crystal & system & theory & remark & relative energy of the parent bulk polymorph, referenced to bulk monoclinic P21/c [meV per cation] \\
\hline
unsupported 8-cation-layer Hf0.5Zr0.5O2 (100) slab cleaved from the tetragonal P42/nmc phase & indexed on a 3.6 × 3.6 × 5.2 Å cell, Hf and Zr in alternate planes, with 1 × (O added as a peroxide) on each face per 37 Å² cell & r2SCAN on r2SCAN+rVV10 geometries & not checked against measurements & 113.7 \\